Simulation summary

Formula; Case; Theory; Remark; Result
H2S on wurtzite ZnO(0001) fluorinated with 5.6 nm⁻² bridging F; coverage 0.92 per nm², reacted: split into SH (on Zn) and H (on F), 1 S-H bond opened; HSE06-D3//r2SCAN+rVV10; "not checked against measurements; the slab has an unscreened polarization field; other products may be lower"; reactive adsorption energy E_ads vs. gas-phase adsorbate (more negative = stronger binding) -1.14 eV
In2O3 in the amorphous phase; O atom (bonded to 4 In at 2.15 to 2.26 Å), defect-free, quenched sample 2; r2SCAN; "such values missed their lab check; a learned potential made the glass"; "electric quadrupole coupling constant C_Q of the O-17 nucleus -2.58 MHz; quadrupolar asymmetry 0.40"
wurtzite AlN with B on 16.7% of the cation sites, with the dopants filling whole columns along c; stress-free, Al40B8N48 cell, single domain; PBEsol; not checked against measurements; "C11 415 GPa; C12 148 GPa; C13 121 GPa; C33 363 GPa; C44 128 GPa"
neutral Nb atom interacting with a neutral Ru atom in vacuum; lowest electronic state found, head-on collision, by centre-of-mass energy; scalar-relativistic LDA; not checked against measurements; "minimum approach distance at an energy of 1000 eV 0.673 angstrom; minimum approach distance at an energy of 3000 eV 0.4775 angstrom"